Hf₃P₄ (#220); r2SCAN; formation energy -1.10 eV per atom
HgMn₂S₃ (#156); r2SCAN; formation energy -0.80 eV per atom